ordered AlAs0.4P0.6 (space group R3m, #160)
functional: r2SCAN+D3(BJ)-ATM
remark: doubtful: it includes the strain energy of another functional's geometry
E_form: -0.67 eV atom⁻¹

HgSnAs2 (space group I-42d, #122)
functional: HSE06
remark: doubtful: it includes the strain energy of another functional's geometry
E_form: -0.08 eV atom⁻¹

MgLu2SiO6 (space group I4/m, #87)
functional: r²SCAN
E_form: -3.33 eV atom⁻¹

Cs2PbZn2Te4 (space group C2/m, #12)
functional: BLYP
remark: doubtful: it includes the strain energy of another functional's geometry
E_form: -0.69 eV atom⁻¹